DFT results

(0001)-oriented SiC (4H polytype) with one OH bonded to each uppermost silicon atom, band of the bend of OH bonded to Hf and Si (the higher in wavenumber of 2 such; one mode per cell) at the reacting site after the step O-H* + Hf(NMe2)4 → O-Hf(NMe2)3* + HNMe2, 1.0 nm² per periodic cell by r2SCAN+rVV10 (remark: not checked against measurements; an idealized termination; the product may have lower forms) => integrated IR absorption intensity per cell, polarised along the surface normal 70 km/mol
monoclinic HfO2 in P2_1/c, no. 14, complex formed by substitutional Y on the Hf site and substitutional F on the O site (Y_Hf–F_O), charge -1, spin 1/2, on the O site with 3 Hf at a mean 2.08 Å, about C1 symmetry, nucleus: Hf with 7 O at 2.04 to 2.24 Å, 3.53 Å from the atom with the most spin by DD-PBE0 on HSE06 geometries => net unpaired spin inside the atomic Voronoi polyhedron 0.010 electrons
CuAu-type In0.5Ga0.5As, complex formed by the In vacancy and substitutional Te on the As site (V_In–Te_As), alloy with ordered site occupancies, energetically preferred defect structure taken separately for each charge by DD-r2SCAN (remark: not checked against measurements) => defect relaxation volume in charge state -1 at E_F = E_VBM -15.2 Å3, relaxation volume in charge state -1 with the Fermi level at the conduction band minimum -31.2 Å3, gradient of formation energy against tensile biaxial strain, (001) plane, charge -1, p-type limit (E_F at VBM) 162 meV/%, strain coefficient of the formation energy (tension positive) for uniaxial loading along [100] of the tetragonal cell with free lateral relaxation, most negative or least positive over orientations, charge -1, Fermi level at E_V 45 meV/%, max. dE_f/dε over orientations (uniaxial stress ∥ [100], tetragonal cell, tensile ε > 0, q = -1, E_F = E_VBM) 114 meV/%
clean InN(10-10), reaction GeH4(g) → GeH3* + H* (dissociative adsorption; GeH3 goes to the N atom and H to the In atom) at two top atoms that face each other across a trough (bare In and bare N), 1.61 nm² cell by transition-state theory on rev-vdW-DF2//r2SCAN+rVV10 (remark: r2SCAN+rVV10 missed its lab check on barriers) => log10 of the number of barrier crossings per second per free site from the gas at 1 Torr, 400 °C 3.4, log10 of the number of barrier crossings per second per free site from the gas at 1 Torr, 550 °C 3.3, log10 of the number of barrier crossings per second per free site from the gas at 1 Torr, 700 °C 3.2, log10 k_ads→TS (k in s⁻¹) at 400 °C 10.3, log10 k_ads→TS (k in s⁻¹) at 550 °C 10.5, log10 k_ads→TS (k in s⁻¹) at 700 °C 10.7
reaction Ru(tmm)(CO)3* → Ru(CO)3* + tmm* on Al/Ru-terminated RuAl(110), tmm: trimethylenemethane by optB88-vdW//rev-vdW-DF2 (remark: the same calculation in rev-vdW-DF2 missed its lab check; a pose with a barely broken bond is lower; DFT didn't follow the whole path) => activation energy from the adsorbed reactant 0.28 eV
bixbyite Y2O3, complex formed by the H interstitial and the H interstitial (H_i–H_i), charge 0, C1 symmetry, local vibrational mode: the highest of 6, mainly a stretch of O-H by r²SCAN (remark: the structure may be metastable in r2SCAN) => Δω_harm (H → D at both defect H atoms) -928.1 cm⁻¹, harmonic H/D frequency ratio with both H atoms of the defect replaced by D 1.373, harmonic wavenumber shift Δν for ¹⁸O-for-¹⁶O substitution at one oxygen atom 0.98 Å from the defect's hydrogen -11.2 cm⁻¹
bare AlN (10-10) substrate, C atom (in C2H6N; bonded to 3 H and N; C-N 1.46 Å) of the adsorbed product of the step Ti(NMe2)4 → Ti(NMe2)3* + NMe2*, at a coverage of 1.08/nm² by HSE06 ΔSCF on r2SCAN+rVV10 geometries (remark: its lab check passed, but had no case like this; the product may have lower forms) => C 1s core ionization energy (relative to the vacuum level of the surface with no adsorbate, calibrated using one experimental peak) 289.90 eV
amorphous In-Ga-Zn-O (In:Ga:Zn = 5:1:6), Zn atom (with a share of the trapped electrons; neighbours O at 1.98, 2.00 and 2.00 Å; nearest metal Zn at 2.58 Å; 1.64 Å from the defect) at an O vacancy (charge 0; the missing O was bonded to 4 Zn; nearest metals Zn at 1.6 Å, Zn at 1.6 Å, Zn at 1.7 Å, Zn at 2.1 Å and Ga at 3.5 Å) by LAK on r2SCAN geometries (remark: such values missed their lab check; a learned potential made the glass; the sign means little, as η is near 1) => electric quadrupole interaction constant C_Q(⁶⁷Zn) 13.0 MHz, EFG asymmetry parameter η 0.98